First-principles data

A Mg substitutional on B complexed with a C substitutional on N in h-BN in P63/mmc (at the measured lattice, charge +1, spin 1/2, about Cs symmetry, nucleus: B with 2 N at 1.42 to 1.45 Å and 1 C at 1.49 Å, 2.93 Å from the atom with the most spin, mean of 2 alike) was studied in hybrid DFT (HSE06) (remark: in a test radical the isotropic part was over 25% off the all-electron value), where its smallest-magnitude principal value of the ¹¹B hyperfine tensor equals 7.17 MHz, its intermediate-magnitude principal value of the ¹¹B hyperfine tensor equals 11.2 MHz, its boron-11 HFC principal value (largest in magnitude) equals 13.8 MHz and its part of the ¹¹B hyperfine constant a_iso due to core-electron spin polarization equals -0.68 MHz.